## PdAsS in P213, Br substituting for S, 1 in 8
DFT-PBEsol results
density of electronic states g(E) within roughly 0.4 eV on either side of the Fermi level: 0.401 states/eV per atom

## monoclinic SnGeSe₃ in P2₁/c, sheet, 1 layer
rVV10 results
electron affinity (EA): 4.3 eV

## monoclinic ZnCd₅O₆ (010) surface in C2/m, 9.8 Å film
r²SCAN+D3(BJ)-ATM results
surface energy: 1.5 J/m²

## rhombohedral AlRbSbH in R3m, Vac_H⁰ defect, 32-atom cell
DFT-PBEsol results
calculated ε(lowest unoccupied) − ε(highest occupied): 0.128 eV

## trigonal In₃NiPt₂La₃ in P31m, Niᵢ⁰ defect, 27-atom cell, from the pure elements
DFT-PBEsol results
energy of formation: 1.1 eV

## MoPt2-type Pt₂W, In_Pt defect, 5.56% In
hybrid DFT (HSE06) results
density of electronic states g(E) within roughly 0.4 eV on either side of the Fermi level: 0.408 states/eV per atom

## monoclinic Zn₂Hg₂Cd₃S₇ in Cm, Bi_Hg defect (site 1 of 2), 1 in 6
DFT (r2SCAN) results
lattice parameter a: 7.010 Å
b-axis lattice constant: 4.047 Å
lattice parameter c: 24.05 Å
⟨d_NN⟩ (dopant site, 4-fold coordination): 2.705 Å
volume change per atom: 1.720 %

## monoclinic ordered Mg₀.₄Cd₀.₄Hg₀.₂S (010) surface in Cm, 6.1 Å film
rSCAN results
calculated bandgap: 2.4 eV

## monoclinic AuCuAg₇ in Cm
PET-OMat-S (machine-learned potential) results
E_f: 0.0 eV per atom

## monoclinic Ge₂Bi₃SbTe₈ in Cm
PET-MAD-S 1.6 (machine-learned potential) results
remark: doubtful: it includes the strain energy of another functional's geometry
E_f: -0.2 eV per atom

## hexagonal ZnY₄N₃ in P6₃/mmc, Vac_Zn⁰ defect, 48-atom cell, from the pure elements
r²SCAN+D3(BJ) results
remark: doubtful: it includes the strain energy of another functional's geometry
energy of formation: 1.0 eV

## rhombohedral Bi₂CuFeO₆ in R3, Vac_O⁰ defect (3-fold site), 40-atom cell
DFT (r2SCAN) results
remark: not the ground state; doubtful
max. displacement of host atoms: 0.556 Å

## trigonal FeBaS₂O₈ in P3̄, Cuᵢ⁰ defect, 36-atom cell
r²SCAN+rVV10 results
M_tot per cell: 11 μ_B
largest local spin magnetic moment μ_spin: 3.325 μ_B

## tetragonal La₂MgSi₂ in P4/mbm, Ca_La defect, 1 in 12
DFT (r2SCAN) results
remark: doubtful: it includes the strain energy of another functional's geometry
energy of substitution: 0.7 eV

## hexagonal Zr₆GeBi₂ (101̄0) surface in P6̄2m, 19.8 Å film
DFT (r2SCAN) results
surface energy: 1.3 J/m²

## monoclinic GaCuMg₄ in C2/c, Cu_Ga⁰ defect, 24-atom cell
DFT (r2SCAN) results
mean outward displacement of first-shell atoms from the defect site: -0.051 Å
max. displacement of host atoms: 0.101 Å